Calculated properties

Crystal; Symmetry; System; Method; Remark; Cell volume per atom [Å3/atom]
orthorhombic ordered In0.5Al0.5Sb0.5As1.5; Imm2; -; revPBE+D4+SOC; -; 27.8
tetragonal TaTiBa2O6; P4/mmm; [001] axis strained uniaxially by +2.4%; PET-OMat-S (machine-learned potential); -; 13.9
trigonal Al2YN3; P-3m1; -; WC; -; 10.3
IF3; Cmc21; -; PET-OMAD-S+D3(BJ) (machine-learned potential); doubtful: it relaxed to a cell whose proportions differ from the given one's by over 8%; 16.8
CuPt-type In0.5Al0.5P; -; -; PBEsol; -; 22.8
L12 AlNi3; -; pressure: 16 GPa; PBE; -; 10.6
monoclinic TiZrLaKO6; P2/m; pressure: 1.5 GPa; r²SCAN; -; 12.9
Al6TeO12; R-3; -; PET-OMat-S+D3(BJ) (machine-learned potential); -; 9.2
HfAl2; Fd-3m; -; r²SCAN; -; 17.1
rhombohedral BiSb3Se3Te3; R3m; (001) plane strained biaxially by +0.8%; PBE+D3(BJ); -; 29.4
hexagonal FeCsTe2O6; P63mc; -; PBE+U; -; 19.2
monoclinic BiCo2AuO4; C2/m; (001) plane strained biaxially by -2%; PBEsol; -; 11.7